Simulation summary

At the r²SCAN level, RhBaSbO6 [P312, #149] shows a largest spin moment within a sphere of 0.91 μB. At the r²SCAN level, Rh3Mn [Pm-3m, #221] shows a largest spin moment within a sphere of 3.72 μB. According to r²SCAN, Fe2La5 [C2/c, #15] has a largest spin moment within a sphere of 2.13 μB and a best other order less best altermagnet of -28 meV per magnetic atom. At the r2SCAN+U level, strontium cobalt vanadate [I41cd, #110] shows a largest spin moment within a sphere of 2.58 μB, a mean spin splitting in the top 1 eV of filled states of 0.016 eV, a mean spin splitting in the bottom 1 eV of empty states of 0.014 eV and a best other order less best altermagnet of 0.0 meV per magnetic atom. According to r2SCAN+U, RhNiSr2O6 [Fm-3m, #225] has a largest spin moment within a sphere of 1.70 μB. According to r2SCAN+U, FeYF6 [Fm-3m, #225] has a largest spin moment within a sphere of 4.13 μB. At the r²SCAN level, Y2Sc [P-62m] shows a largest spin moment within a sphere of 0.63 μB. At the r2SCAN+U level, FeTi(PO4)2 [P21/m] shows a largest spin moment within a sphere of 3.38 μB. At the r²SCAN level, Sn2V [I4/mcm, #140] shows a largest spin moment within a sphere of 2.07 μB. According to r2SCAN+rVV10, OsOCl3 [P42/mnm, #136] has a largest spin moment within a sphere of 0.82 μB and a best other order less best altermagnet of -49 meV per magnetic atom. At the r²SCAN level, Ga2Pd9Mn [P4/mmm, #123] shows a largest spin moment within a sphere of 4.10 μB. At the r²SCAN level, MnNi2AuN [P4/mmm] shows a largest spin moment within a sphere of 3.28 μB.